DFT results

[r2SCAN+rVV10] melt-quenched amorphous lanthanum lutetium oxide (La0.77Lu0.23O1.5) (remark: a learned potential made the glass): site-averaged La Born charge = 4.05 e, site-averaged Lu Born charge = 3.51 e, site-averaged O Born charge = -2.61 e
[r2SCAN+rVV10] melt-quenched amorphous HfScOx (Hf:Sc = 55:45) (remark: a learned potential made the glass): site-averaged Hf Born charge = 4.95 e, site-averaged O Born charge = -2.50 e, site-averaged Sc Born charge = 3.80 e
[r2SCAN+rVV10] melt-quenched amorphous In2O3-Ga2O3-ZnO (31.2 mol% In2O3 and 31.2 mol% Ga2O3, balance ZnO) (remark: a learned potential made the glass): site-averaged Ga Born charge = 2.91 e, site-averaged In Born charge = 3.22 e, site-averaged O Born charge = -2.07 e, site-averaged Zn Born charge = 2.15 e
[r2SCAN+rVV10] melt-quenched amorphous SiLaTeOx (Si:La:Te = 36:14:50) (remark: a learned potential made the glass): site-averaged La Born charge = 4.21 e, site-averaged O Born charge = -2.01 e, site-averaged Si Born charge = 3.55 e, site-averaged Te Born charge = 4.00 e
[r2SCAN+rVV10] melt-quenched amorphous zirconium germanium hafnium oxide (Zr0.9Ge0.05Hf0.05O2) (remark: a learned potential made the glass): site-averaged Ge Born charge = 3.90 e, site-averaged Hf Born charge = 4.92 e, site-averaged O Born charge = -2.55 e, site-averaged Zr Born charge = 5.17 e
[r2SCAN+rVV10] melt-quenched amorphous Si-Al-O-N (cation ratio Si:Al = 80:20, N/(N+O) = 0.48) (remark: a learned potential made the glass): site-averaged Al Born charge = 2.79 e, site-averaged N Born charge = -2.22 e, site-averaged O Born charge = -1.88 e, site-averaged Si Born charge = 3.21 e
[r2SCAN+rVV10] melt-quenched amorphous zirconium titanium oxide (Ti/(Zr+Ti) = 0.47) (remark: a learned potential made the glass): site-averaged O Born charge = -2.58 e, site-averaged Ti Born charge = 4.96 e, site-averaged Zr Born charge = 5.36 e
[r2SCAN+rVV10] amorphous Ta62Al27Ba11 oxide (remark: a learned potential made the glass): site-averaged Al Born charge = 3.16 e, site-averaged Ba Born charge = 2.88 e, site-averaged O Born charge = -2.21 e, site-averaged Ta Born charge = 5.44 e
[r2SCAN+rVV10] melt-quenched amorphous zinc indium magnesium oxide (In/(Zn+In+Mg) = 0.13, Mg/(Zn+In+Mg) = 0.08) (remark: a learned potential made the glass): site-averaged In Born charge = 3.11 e, site-averaged Mg Born charge = 2.03 e, site-averaged O Born charge = -2.07 e, site-averaged Zn Born charge = 2.07 e
[r2SCAN+rVV10] melt-quenched amorphous NbLaTiSiOx (Nb:La:Ti:Si = 61:17:12:10) (remark: a learned potential made the glass): site-averaged La Born charge = 4.57 e, site-averaged Nb Born charge = 5.89 e, site-averaged O Born charge = -2.40 e, site-averaged Si Born charge = 3.95 e, site-averaged Ti Born charge = 4.93 e
[r2SCAN+rVV10] melt-quenched amorphous SiCaOx (Si:Ca = 51:49) (remark: a learned potential made the glass): site-averaged Ca Born charge = 2.35 e, site-averaged O Born charge = -1.79 e, site-averaged Si Born charge = 3.03 e
[r2SCAN+rVV10] melt-quenched amorphous HfO (atomic ratio Hf:O = 33.3:66.7) (remark: a learned potential made the glass): site-averaged Hf Born charge = 5.01 e, site-averaged O Born charge = -2.51 e